Within transition-state theory on RPBE with r²SCAN+rVV10's prefactor, a single Cu adatom on 1 ML pseudomorphic Pd/W(110) (remark: not checked against measurements; the added element's arrangement is assumed) is found to have a surface-diffusion hop rate per path, lowest-barrier direction, 25 °C of 5.1e+08 s⁻¹, a surface-diffusion hop rate per path, lowest-barrier direction, 100 °C of 2.6e+09 s⁻¹, a surface-diffusion hop rate per path, lowest-barrier direction, 250 °C of 1.7e+10 s⁻¹ and a surface-diffusion hop rate per path, lowest-barrier direction, 400 °C of 4.7e+10 s⁻¹.